First-principles data

With PET-OMat-S (machine-learned potential), we obtain for Ag2Y (Fd-3m, cubic) a volume of 21.9 Å³/atom.